Calculated properties

Al self-diffusion along the Σ11 (113)[1-10] symmetric tilt grain boundary in fcc Al by RPBE (remark: the same calculation in r2SCAN missed its lab check) → aluminum vacancy migration barrier in the [11̄0] direction 0.18 eV, aluminum vacancy migration barrier in the [332̄] direction 0.52 eV, Al self-interstitial migration energy along [332̄] 0.41 eV
Rh deposition reaction Rh(CH₂CHCH₂)₃ (g) + 29/3 O₂ (g) → Rh (s) + 9 CO₂ (g) + 37/6 H₂ (g) + 4/3 H₂O (g) by rev-vdW-DF2 (remark: this method missed its lab check, putting depositions too far uphill) → reaction energy without zero-point or thermal corrections -39.48 eV, ΔG at 200 °C with each gas at 1 bar -43.37 eV, ΔG at 300 °C with each gas at 1 bar -44.02 eV, ΔG at 400 °C with each gas at 1 bar -44.68 eV
bond cleavage in gaseous BCl₂(O₂CH)⁻ yielding BCl(O₂CH)⁻ and a neutral Cl atom by ωB97M-V//ωB97X-D3(BJ) (remark: not checked against measurements) → energy of dissociation at 0 K 3.92 eV
reaction SeCl(g) + e⁻ → Se⁺(g) + Cl⁻(g) + e⁻ by CCSD(T)//ωB97X-D3(BJ) (remark: not checked against measurements) → thermochemical onset at 0 K 8.67 eV